DFT results

DFT-r2SCAN predicts that monoclinic Pd₈Pt₂Ag (space group C2/m, no. 12) has an elastic modulus c46 of -3.7 GPa. r2SCAN+rVV10 predicts that rhombohedral La₈P₃Te₄Se (space group R3̄m, no. 166) has an elastic modulus c11 of 115 GPa, an elastic modulus c12 of 34.2 GPa, an elastic modulus c13 of 52.2 GPa, an elastic modulus c33 of 101 GPa, an elastic modulus c44 of 55.4 GPa and an elastic modulus c14 of -23.4 GPa. r2SCAN+rVV10 gives Cu2InTe3 (space group Cc) an elastic modulus c44 of 13.6 GPa, an elastic modulus c55 of 15.7 GPa, an elastic modulus c66 of 20.2 GPa, an elastic modulus c15 of 7.0 GPa, an elastic modulus c25 of -6.8 GPa and an elastic modulus c35 of 1.3 GPa. DFT-r2SCAN gives monoclinic Y₄GaPS₂ (space group P2/m, no. 10) an elastic modulus c44 of 70.2 GPa, an elastic modulus c55 of 66.1 GPa, an elastic modulus c66 of 48.8 GPa, an elastic modulus c15 of -13.8 GPa, an elastic modulus c25 of 21.6 GPa and an elastic modulus c35 of 1.1 GPa. r2SCAN+rVV10 predicts that SbF5 (space group C2/c) has an elastic modulus c11 of 28.7 GPa, an elastic modulus c12 of 10.4 GPa, an elastic modulus c13 of 20.8 GPa, an elastic modulus c22 of 34.2 GPa, an elastic modulus c23 of 0.1 GPa and an elastic modulus c33 of 88.2 GPa. DFT-r2SCAN gives tetragonal Ni₄ZnGa₃ (space group P4/mmm, no. 123) an elastic modulus c11 of 285 GPa, an elastic modulus c12 of 73.4 GPa, an elastic modulus c13 of 166 GPa, an elastic modulus c33 of 190 GPa, an elastic modulus c44 of 106 GPa and an elastic modulus c66 of 13.4 GPa. DFT-r2SCAN gives monoclinic K₃MoO₃(PO₄) (space group C2/m, no. 12) an elastic modulus c44 of 19.7 GPa, an elastic modulus c55 of 21.5 GPa, an elastic modulus c66 of 14.6 GPa, an elastic modulus c15 of -1.2 GPa, an elastic modulus c25 of 4.3 GPa and an elastic modulus c35 of -4.4 GPa. r2SCAN+rVV10 gives monoclinic C₁₀H₄N₂S₄ (space group P2₁/c, no. 14) an elastic modulus c44 of 9.0 GPa, an elastic modulus c55 of 3.6 GPa, an elastic modulus c66 of 7.3 GPa, an elastic modulus c15 of 0.5 GPa, an elastic modulus c25 of 0.3 GPa and an elastic modulus c35 of -0.6 GPa. DFT-r2SCAN gives rhombohedral Sr₂Mg₅Zn₁₂ (space group R3̄m, no. 166) an elastic modulus c11 of 102 GPa, an elastic modulus c12 of 36.1 GPa, an elastic modulus c13 of 20.9 GPa, an elastic modulus c33 of 96.0 GPa, an elastic modulus c44 of 30.1 GPa and an elastic modulus c14 of -5.0 GPa. r2SCAN+rVV10 gives triclinic Na₂SiO₂(OH)₂·4H₂O (space group P1̄, no. 2) an elastic modulus c11 of 70.7 GPa, an elastic modulus c12 of 33.4 GPa, an elastic modulus c13 of 29.4 GPa, an elastic modulus c22 of 58.3 GPa, an elastic modulus c23 of 29.7 GPa and an elastic modulus c33 of 51.5 GPa. DFT-r2SCAN predicts that monoclinic SrPuO₄ (space group C2/m, no. 12) has an elastic modulus c46 of 7.3 GPa. DFT-r2SCAN gives tetragonal strontium hydride bromide (SrHBr) (space group P4/nmm, no. 129) an elastic modulus c11 of 72.3 GPa, an elastic modulus c12 of 22.0 GPa, an elastic modulus c13 of 27.0 GPa, an elastic modulus c33 of 40.0 GPa, an elastic modulus c44 of 26.8 GPa and an elastic modulus c66 of 29.3 GPa.